Formula, Symmetry, Theory, Result
Y2InGa2As5, I4mm, r²SCAN, E_form -0.68 eV atom⁻¹
KMgBi, "P4/nmm, no. 129", PET-OMAD-S+D3(BJ) (machine-learned potential), minimum optical phonon frequency ω_min at the Γ point (imaginary modes negative) 53.52 1/cm